Computed values

trigonal HfTeSe (space group P3m1); r2SCAN meta-GGA; density of states within about 0.4 eV of the Fermi level: 0.160 states/eV per atom
NaYAgIn (space group P4mm); PET-OMat-S (machine-learned potential); shear modulus (Hill average): 11.63 GPa; Young's modulus (Hill average): 29.02 GPa; elastic constant C11: 45.34 GPa; elastic constant C12: 24.78 GPa; elastic constant C13: 20.66 GPa; elastic constant C33: 15.18 GPa
monoclinic Al2GaInO6 (space group Cm); DFT (PBEsol); mean electron mass: 0.29 electron masses
fluorite-type CoSi2 (space group Fm-3m), neutral Co on the Si site, supercell of 24 atoms, under cobalt-rich conditions; BLYP (remark: doubtful: it includes the strain energy of another functional's geometry); defect formation energy: 0.00 eV
monoclinic AlCuSSe (space group Cm), Cl incorporated on the S sublattice, with 25% chlorine and -2.25% equibiaxial strain parallel to (11-20) in the ordered crystal's frame; DFT (PBE); theoretical widest gap near the Fermi level: 0.270 eV; theoretical gap between filled and empty levels: 0.000 eV
c-BN(110), slab thickness = 15.3 Å; DFT-LDA; electron affinity: 4.50 eV [measured: BN (cubic, F-43m): electron affinity -0.3 eV]
Ge2Si (space group Pmn21), Sn substituting for Ge (next to 3 Ge and 1 Si), 1 in 16; DFT (PBEsol) (remark: doubtful: it includes the strain energy of another functional's geometry); substitution energy: 0.35 eV
trigonal FeMg2SrH8(10-10) (space group P-3m1), slab thickness = 7.8 Å; MS2 (remark: doubtful); theoretical smallest direct gap: 2.805 eV